2H-WS$_{2}$ [P6$_{3}$/mmc, #194], tungsten divacancy ($\mathrm{V_{W}}$–$\mathrm{V_{W}}$), 2H polytype, at the measured lattice, charge 0, atom: W with 7 S at 2.39 to 2.83 Å, 2.8 Å from the defect by HSE06 ΔSCF on r²SCAN geometries (remark: such values missed their lab check, which had only other elements) => W 4f XPS chemical shift relative to the defect-free host 0.36 eV
2H-WSe$_{2}$, N–vacancy complex ($\mathrm{N_{Se}}$–$\mathrm{V_{Se}}$), 2H polytype, at the measured lattice, charge +1, atom: W with 1 N at 1.95 Å and 4 Se at 2.50 to 2.51 Å, 1.9 Å from the defect by r²SCAN ΔSCF (remark: such values missed their lab check, which had only other elements; less sure, as charge may have moved towards the hole) => W 4f XPS chemical shift relative to the defect-free host 0.67 eV, final-state contribution to the W 4f core-level shift relative to the perfect crystal -0.06 eV